HSE06 with spin–orbit coupling run on BaCa2Bi2 (P-3m1) finished: undoped conductivity over relaxation time (600 K) = 7e-05 ×10¹⁸ per Ω m s, undoped conductivity over relaxation time (900 K) = 0.0066 ×10¹⁸ per Ω m s
r2SCAN+rVV10 and r2SCAN run on Cu4HfTe4 (I-42m) (remark: signs depend on the cell's orientation) finished: piezoelectric stress coefficient (e14) = 0.01 C/m², piezoelectric stress coefficient (e36) = -0.03 C/m²
PBEsol with spin–orbit coupling run on ScAu2 (I4/mmm) finished: superconducting temperature at other mu star (0.10) = 0.00 K, superconducting temperature at other mu star (0.16) = 0.00 K
HSE06 with spin–orbit coupling run on LaZr2F11 (Ibam), mobile holes (h⁺) (remark: The holes are so heavy that they may hop rather than move in bands, which the calculation assumes) finished: Seebeck coefficient at 300 K (doping 1e+18 per cm³) = 732 μV/K, Seebeck coefficient at 300 K (doping 1e+19 per cm³) = 534 μV/K, Seebeck coefficient at 300 K (doping 1e+20 per cm³) = 336 μV/K, Seebeck coefficient at 300 K (doping 1e+21 per cm³) = 147 μV/K
r2SCAN+rVV10 run on Ca3Te2S (P-3m1), absolute temperature 600 K finished: lattice thermal conductivity within one 100 nm grain (a) = 1.8 W/(m K), lattice thermal conductivity within one 100 nm grain (b) = 1.8 W/(m K), lattice thermal conductivity within one 100 nm grain (c) = 1.5 W/(m K)
r2SCAN with spin–orbit coupling run on SrGa2Se2S2 (Cccm), electrons finished: highest power factor over relaxation time (300 K) = 5.3 ×10¹⁰ W/(m K² s), highest power factor over relaxation time (600 K) = 17 ×10¹⁰ W/(m K² s), highest power factor over relaxation time (900 K) = 29 ×10¹⁰ W/(m K² s)
r²SCAN run on PbB4O7 (Pmn2_1), absolute temperature 600 K finished: lattice thermal conductivity (a) = 4.1 W/(m K), lattice thermal conductivity (b) = 5.6 W/(m K), lattice thermal conductivity (c) = 5.4 W/(m K)
r²SCAN run on PrAuAl (Pnma) finished: phonon energy below which half of the resistivity at 77 K lies = 8.8 meV
PBEsol with spin–orbit coupling run on KAu5 (P6/mmm) finished: plasma energy = 5.1 eV, root mean square Fermi speed = 0.93 ×10⁶ m/s, states of both spins at Fermi level = 0.24 per eV per atom, electron phonon coupling lambda = 0.24, transport electron phonon coupling = 0.23, phonon energy below which half of the transport coupling lies = 7.5 meV
r2SCAN+U run on NiPtGeO6 (P-31c), absolute temperature 600 K (remark: metallic, and in good metals electrons carry most of the heat; the lattice part leaves out scattering by electrons, so may be too high) finished: lattice thermal conductivity = 5.6 W/(m K), isotopically pure lattice thermal conductivity = 5.7 W/(m K), lattice thermal conductivity in 100 nm grains = 4.1 W/(m K), lattice thermal diffusivity = 1.5 mm²/s, isochoric heat capacity = 3.71 MJ/(m³ K), heat capacity weighted anharmonic linewidth percent of frequency = 2.6
r²SCAN run on BiBO3 (P2_1/c) finished: nearest neighbours (B–O) = 1.37 Å, nearest neighbours (Bi–O) = 2.17 Å
r²SCAN run on Zn2Si2As3P (C2) finished: highest phonon frequency = 470 cm-1, highest longitudinal phonon frequency at gamma = 470 cm-1, mean phonon frequency = 233 cm-1, Debye temperature of the mean phonon frequency = 447 K, widest phonon gap = 53 cm-1, zero point energy = 43.3 meV/atom